Simulation summary

Compound  Symmetry  System  Functional  Remark  Result
an O vacancy in amorphous In-Zn oxide (In:Zn = 1:5)  -  150-atom sample no. 5  DD-PBE0  a learned potential made the glass; not checked against measurements; the highest saddle's energy is only estimated  percolation threshold energy for long-range hopping above the most stable site, charge state +2 1.46 eV
amorphous In-Ga-Zn oxide (In:Ga:Zn = 5:1:6)  -  O atom (bonded to 3 In and 1 Zn; to 3 In without the defect; 2.60 Å from the defect) at interstitial H (charge -1; as H on metal; nearest metals In at 1.9 Å, In at 2.0 Å, In at 2.2 Å, Zn at 2.9 Å and In at 3.5 Å)  LAK on r²SCAN geometries  such values missed their lab check; a learned potential made the glass; usually not the lowest form at this charge; includes a lasting rearrangement of the glass  ¹⁷O NMR quadrupolar coupling parameter C_Q 1.62 MHz
solution-phase equilibrium H2PO4⁻ + [Ca(H2O)9]²⁺ ⇌ [Ca(H2PO4)(H2O)7]⁺ + 2 H2O (solvent: water)  -  ligand, in any protonation state: phosphate  r²SCAN-D4/SMD//B3LYP-D4 with no outer waters  the same calculation in ωB97M-V/SMD missed its lab check; the method's mean absolute error on like measurements is 8.8 log units  decadic logarithm of the complexation constant at 25 °C 6.1
TiN(001)/amorphous HfO2/TiN(001)  -  added Al atom (bonded to 1 O at 1.86 Å and 4 N at 1.99 to 2.15 Å; 0.3 Å outside the electrode's outer plane) at Al on Ti's site (0.3 Å outside the electrode's outer plane) in a stack  r²SCAN  one small model of the interface; the stack has a lower, rebuilt form  Bader partial charge q of aluminum (ground state) 2.55 e
cubic BAs  -  V_B center, charge-state-specific ground-state geometry  HSE  the spin is unsure; not checked against measurements  V_rel (q = 0) -0.4 Å3; slope of the defect formation energy versus biaxial strain in the (001) plane (tensile positive) for charge state 0 6 meV/%; ∂E_form/∂ε for [110] uniaxial loading with free lateral relaxation, tensile strain positive, charge 0 3 meV/%
diamond-cubic Ge  Fd-3m  interstitial Ni, neutral, 1e20 defects/cm³  HSE06 (partly with r²SCAN force constants) + T-matrix and Boltzmann transport  the same calculation in r2SCAN missed its lab check; rough, as an atom is too loosely held to be harmonic  lattice thermal conductivity κ_L at 200 K 67.9 W/(m·K); lattice thermal conductivity κ_L at 400 K 35.9 W/(m·K); lattice thermal conductivity κ_L at 600 K 24.6 W/(m·K)
[Ru(C6H4O2)(H2O)4]⁺ cation in water  -  octahedral, doublet, ligand bound by 2 phenolic O; ligand, in any protonation state: catecholate  ωB97M-V/SMD//B3LYP-D4 with no outer waters  -  lowest Wiberg bond order from Ru to the ligand's phenolic O 0.61; highest Wiberg bond order from Ru to the ligand's phenolic O 0.62; WBI_min(Ru–OH2) 0.27; maximum Ru–OH₂ Wiberg bond index 0.34
exchange reaction WO2Cl2(g) + SiH3N(CH3)2(g) → WO2(N(CH3)2)Cl(g) + SiH3Cl(g)  -  -  ωB97M-V//ωB97X-D3(BJ)  -  κ_Eckart (highest TS, 100 °C) 1; κ_Eckart (highest TS, 200 °C) 1; κ_Eckart (highest TS, 300 °C) 1; κ_Eckart (highest TS, 400 °C) 1